Computed values

thorium protactinium antimonide Th3Pa2Sb4 (space group P63/mcm)
functional: r2SCAN+rVV10
remark: the magnetic order is undecided
net spin moment: 0.00 μ_B/atom